Calculated properties

According to DFT-PBEsol, interstitial He at the 1/2⟨110⟩ edge dislocation in cubic Au [Fm-3m, no. 225] (b = 1/2⟨110⟩, line direction ⟨112⟩, slip plane (111), defect spacing of 10.0 Å along the line) has a He nearest-neighbour distance in bulk of 2.12 Å and a net charge on the helium atom from Löwdin population analysis, in the bulk of 0.04 e. At the DFT-PBEsol level, interstitial He at the 1/2⟨110⟩ edge dislocation in cubic Al [Fm-3m, no. 225] (b = 1/2⟨110⟩, line direction ⟨112⟩, slip plane (111), defect spacing of 9.8 Å along the line) shows a He nearest-neighbour distance in bulk of 2.22 Å and a net charge on the helium atom from Löwdin population analysis, in the bulk of 0.14 e.